{"compound": "Pd3Au4Fe2", "space_group": "#12", "method": "AM05", "N(E) within ~0.4 eV of E_F [states/eV per atom]": 0.832, "degree of spin polarisation around E_F [%]": -62.88, "largest on-site spin moment [Bohr magnetons]": 3.185}
{"compound": "NiPtIr2La6", "space_group": "#146", "system": "neutral H_i defect, 30-atom supercell", "method": "optB88-vdW", "N(E) within ~0.4 eV of E_F [states/eV per atom]": 0.776}
{"compound": "PbPdO2 (lead palladium oxide)", "space_group": "#74", "system": "Ag_Pd defect, 1 of 8 replaced", "method": "PBEsol", "N(E) within ~0.4 eV of E_F [states/eV per atom]": 0.208}
{"compound": "Pb2Ag5O6", "space_group": "#162", "method": "MS-B86bl", "N(E) within ~0.4 eV of E_F [states/eV per atom]": 0.103}
{"compound": "HfNb11", "space_group": "Cmmm", "method": "HSE06", "N(E) within ~0.4 eV of E_F [states/eV per atom]": 1.155}
{"compound": "Au2LaGe2", "space_group": "#129", "system": "neutral La_Au defect (5-fold site), 30-atom supercell", "method": "r²SCAN", "N(E) within ~0.4 eV of E_F [states/eV per atom]": 0.358}
{"compound": "ordered W1.5Mo0.5CuAl5", "space_group": "#123", "system": "Pb_Al defect (next to 6 Al, 2 Cu, 1 Mo and 3 W), 1 of 20 replaced", "method": "r²SCAN", "N(E) within ~0.4 eV of E_F [states/eV per atom]": 0.188}
{"compound": "PtSc3C", "space_group": "#74", "system": "neutral V_C defect, 30-atom supercell", "method": "HISS", "N(E) within ~0.4 eV of E_F [states/eV per atom]": 0.546}
{"compound": "Ag2TeSe4", "space_group": "#55", "method": "HSE06", "N(E) within ~0.4 eV of E_F [states/eV per atom]": 0.318}
{"compound": "MgSc2Hf", "space_group": "R-3m", "system": "neutral Mg vacancy, 36-atom cell", "method": "PBEsol", "remark": "doubtful: it relaxed to a cell whose proportions differ from the given one's by over 8%", "N(E) within ~0.4 eV of E_F [states/eV per atom]": 1.277}
{"compound": "Sn2Ga3Au8", "space_group": "#12", "method": "PBEsol", "N(E) within ~0.4 eV of E_F [states/eV per atom]": 0.313}
{"compound": "WV3Zr2", "space_group": "#166", "method": "r²SCAN", "N(E) within ~0.4 eV of E_F [states/eV per atom]": 1.359}
{"compound": "PbTe3", "space_group": "P4/nmm", "system": "Bi substituting for Pb, 1 in 8", "method": "r2SCAN-L", "N(E) within ~0.4 eV of E_F [states/eV per atom]": 0.464}
{"compound": "Mg3Ba2Si4", "space_group": "#2", "method": "MS0", "N(E) within ~0.4 eV of E_F [states/eV per atom]": 0.212}
{"compound": "ε-FeSi-type nickel monosilicide", "system": "Sn_Si defect, 1 of 16 replaced", "method": "PBEsol", "N(E) within ~0.4 eV of E_F [states/eV per atom]": 0.372}
{"compound": "Ti (titanium)", "space_group": "#12", "system": "Hf_Ti defect (site 1 of 2), 1 of 36 replaced", "method": "LDA (VWN)", "N(E) within ~0.4 eV of E_F [states/eV per atom]": 1.525}
{"compound": "InAu4", "space_group": "#12", "system": "neutral In_Au defect, 30-atom supercell", "method": "r²SCAN", "N(E) within ~0.4 eV of E_F [states/eV per atom]": 0.252}
{"compound": "ZrHf3C3N", "space_group": "#8", "system": "S_N defect (next to 3 Hf and 3 Zr), 1 of 6 replaced", "method": "HSE06", "N(E) within ~0.4 eV of E_F [states/eV per atom]": 0.140}
{"compound": "Ti5Ba2O9", "space_group": "#123", "system": "Sr_Ba defect, 1 of 4 replaced", "method": "HSE06", "N(E) within ~0.4 eV of E_F [states/eV per atom]": 0.236}
{"compound": "La5In3O", "space_group": "Fmmm", "system": "Ge substituting for In (9-fold site), 1 in 12", "method": "r²SCAN", "remark": "doubtful: the average over energy may be far from the value at the Fermi level itself, and can even change the other way", "N(E) within ~0.4 eV of E_F [states/eV per atom]": 0.848}
{"compound": "MnGaGe", "space_group": "P4/nmm", "system": "Pb substituting for Ga, 1 in 8", "method": "PBEsol", "N(E) within ~0.4 eV of E_F [states/eV per atom]": 0.602, "degree of spin polarisation around E_F [%]": -41.81, "largest on-site spin moment [Bohr magnetons]": 1.969}
{"compound": "RuOsTiSi", "space_group": "#216", "method": "PBEsol", "N(E) within ~0.4 eV of E_F [states/eV per atom]": 0.058}
{"compound": "InCu2Ca5", "space_group": "#69", "system": "Ga_In defect, 1 of 4 replaced", "method": "LDA", "N(E) within ~0.4 eV of E_F [states/eV per atom]": 0.692}
{"compound": "TiNi4Au", "space_group": "F-43m", "system": "neutral Ti vacancy, 24-atom cell", "method": "HSE06", "N(E) within ~0.4 eV of E_F [states/eV per atom]": 0.516}